First-principles data

| Compound | Space group | Case | Functional | Remark | Result |
|---|---|---|---|---|---|
| wurtzite GaN | P63mc | Mn on Ga's site next to a vacancy of N, net spin 4 μB at charge +3 and 3 μB at charge +2 | r2SCAN meta-GGA | the spin is unsure; one charge would lose its carrier to a band; such values missed their lab check | effective mode energy in charge state +3, one-dimensional +3/+2 configuration coordinate 18 meV; Franck–Condon relaxation energy in charge state +2 after a vertical transition from charge state +3 0.72 eV; Huang–Rhys S of the final charge state +2 after a vertical transition at the geometry of charge state +3 31; effective mode energy in charge state +2, one-dimensional +3/+2 configuration coordinate 19 meV; emission linewidth at 0 K for electron capture by the +3 charge state 0.35 eV |
| a single Ru adatom at an A step (with a square microfacet) of Zn(0001) | - | - | transition-state theory on PBEsol | the same calculation in r2SCAN+rVV10 missed its lab check on barriers; the adatom is metastable, as it's lower once it enters or rearranges the surface; the adatom is partly embedded, or the surface buckles under it; probably depends on the cell's size; the prefactor is assumed, and may be tenfold off | hopping rate per path along the step edge, at its foot, at 25 °C 72 s⁻¹; hopping rate per path along the step edge, at its foot, at 100 °C 14000 s⁻¹; hopping rate per path along the step edge, at its foot, at 250 °C 6.4e+06 s⁻¹; hopping rate per path along the step edge, at its foot, at 400 °C 2e+08 s⁻¹ |
| amorphous indium-zinc oxide (1:5 In:Zn) | - | O atom (bonded to 1 In and 3 Zn; 3.13 Å from the defect) at an O vacancy (charge 0; the missing O was bonded to 1 In and 3 Zn; nearest metals Zn at 1.5 Å, Zn at 2.0 Å, Zn at 2.4 Å, In at 2.5 Å and Zn at 3.1 Å) | HSE06 on r²SCAN geometries | such values missed their lab check; a learned potential made the glass | NQCC C_Q for ¹⁷O 2.09 MHz |
| monoclinic hafnium(IV) oxide | P2_1/c | Sc_Hf–Ta_Hf complex, charge +1, spin 1/2, about C1 symmetry, nucleus: O with 3 Hf at 2.04 to 2.18 Å, 2.72 Å from the atom with the most spin | r²SCAN on HSE06 geometries | the sign means little, as η is near 1 | electric quadrupole interaction constant eQV_zz/h of O-17 1.31 MHz |
| entrance-channel complex of the gas-phase In(CH3O)(CH3)2 + CH3OH → In(CH3O)2(CH3) + CH4 protolysis | - | spin multiplicity 1 | ωB97M-V//ωB97X-D3(BJ) | not checked against measurements | enthalpy relative to the separated reactants at 298 K -67.2 kJ/mol |
| H-terminated Si(111) (apart from the reaction site) | - | band of the B-H stretch of BH3 bonded to Si (the lower in wavenumber of 2 such; one mode per cell) at the reacting site after the step B2H6(g) → BH3* + BH3(g) (at two neighbouring top atoms (bare Si and bare Si)), supercell cross-section 1.2 nm² | rev-vdW-DF2 | not checked against measurements; the product may have lower forms | integrated IR absorption intensity per cell, polarised along the surface normal 13 km/mol |
| binding of C6H4O2²⁻ to [Sc(C6H4O2)(H2O)4]⁺ in water to give [Sc(C6H4O2)2(H2O)2]⁻ and 2 H2O | - | ligand, in any protonation state: catecholate | r²SCAN-D4/SMD//B3LYP-D4 with no outer waters | the same calculation in ωB97M-V/SMD missed its lab check; the method's mean absolute error on like measurements is 10.1 log units | log stability constant (log₁₀ K) at 25 °C 26.9 |
| the reaction Ir(C2H4)2(Cp)* → Ir(C2H4)2* + (Cp)* on Ir(111) precovered with 5.6 NH per nm² | - | 1.61 nm² cell | RPBE//rev-vdW-DF2 | the layer rearranges into a lower form than its reference; counts from the reactant's rearranged layer; the search may have missed a lower arrangement of the layer; a lower path, on which other bonds change too, may exist; the saddle is mainly another motion than the bond's breaking; the reactant is unbound in this method, so this means little | Ea from the adsorbed reactant 2.49 eV |
| zircon-type ZrSiO4 | - | V_O–V_O complex, charge -3, spin 1/2, about C1 symmetry, nucleus: Si with 4 O at 1.59 to 1.64 Å, 3.21 Å from the atom with the most spin | DD-PBE0 on HSE06 geometries | - | integrated spin magnetization in the atom's Voronoi volume 0.006 electrons |
| MoP(PF3)3* on the Mo/N-terminated β-Mo2N(001) surface | - | - | RPBE//rev-vdW-DF2 | the same calculation in rev-vdW-DF2 missed its lab check; some starts fell apart, so it may be short-lived | ΔEf [Mo(s), HF(g), PH3(g), H2(g) reference] -6.43 eV |
| hydroxylated wurtzite ZnO(0001), with 5.6 bridging OH per nm² | - | C atom (in C4H10In; bonded to 2 H, C and In; one of 2 alike) of the adsorbed product of the step O-H* + InEt3 → O-InEt2* + C2H6, coverage 0.92 per nm² | r²SCAN+rVV10 | the slab has an unscreened polarization field; the product may have lower forms | interatomic distance between bonded C and H atoms 1.09 Å; internuclear distance of the carbon-carbon bond 1.53 Å; interatomic distance between bonded C and In atoms 2.18 Å; perpendicular height above the outermost heavy atom of the adsorbate-free substrate 2.7 Å |
| hexagonal zirconium boride (ZrB2) | P6/mmm | vacancy-mediated migration of chromium, replacing zirconium, with a zirconium-site vacancy as its partner | RPBE on r²SCAN geometries | - | Cr magnetic moment in the lowest-energy configuration 1.70 Bohr magnetons |
| amorphous In-Zn oxide (In:Zn = 1:2) | - | In atom (bonded to 4 O and 1 H; to 5 O without the defect; 1.90 Å from the defect) at an O vacancy with one H 4.2 Å away (charge -1; as H on metal; the missing O was bonded to 2 In and 2 Zn; the metals nearest to the vacant site are In at 1.6 Å, Zn at 2.0 Å, Zn at 2.5 Å, In at 3.1 Å and Zn at 3.3 Å) | HSE06 on r²SCAN geometries | such values missed their lab check, which had only other elements; a learned potential made the glass; it may ionize in a larger cell; metals trap two of the electrons, and in HSE06 such forms are almost never as stable as charge +1 | nuclear quadrupole interaction constant C_Q(¹¹⁵In) -171 MHz |
| β-trisilicon tetranitride | P6_3/m | C_Si–Ti_Si complex, total magnetic moment 1 μB for q = +1 and 0 μB for q = 0, metastable configuration at q = +1 | HISS | such values missed their lab check | Franck–Condon relaxation energy in charge state +1 after a vertical transition from charge state 0 0.84 eV; Huang–Rhys S of the final charge state +1 after a vertical transition at the geometry of charge state 0 13; effective mode energy in charge state +1, one-dimensional +1/0 configuration coordinate 58 meV; Franck–Condon relaxation energy in charge state 0 after a vertical transition from charge state +1 0.97 eV; Huang–Rhys S of the final charge state 0 after a vertical transition at the geometry of charge state +1 13; effective mode energy in charge state 0, one-dimensional +1/0 configuration coordinate 66 meV |
| gas-phase reaction SiH2I2 + CH3CH2OH → SiH2IOCH2CH3 + HI | - | - | transition-state theory with Eckart tunneling on r²SCAN-D4//ωB97X-D3(BJ) | the same calculation in ωB97M-V missed its lab check on rates | log10 rate constant (cm3 molecule-1 s-1, 100 °C, high-P limit) -17.5; log10 rate constant (cm3 molecule-1 s-1, 200 °C, high-P limit) -17.0; log10 rate constant (cm3 molecule-1 s-1, 300 °C, high-P limit) -16.6; log10 rate constant (cm3 molecule-1 s-1, 400 °C, high-P limit) -16.4 |
| a-MgAl2O4 | - | one Ne atom, at one cell's bottleneck, in a ring of 5 Al, 1 Mg and 6 O atoms, centred 1.8 Å from the nearest atom of the undisturbed glass, closest contact Ne to Mg 2.08 Å | r²SCAN on r²SCAN+rVV10 geometries | not checked against measurements; a learned potential made the glass | activation energy for permeation, from the gas phase to the top of the easiest path through the glass 2.21 eV; Ea for diffusion (highest transition state on the easiest route through the glass vs. the most stable site) 2.11 eV |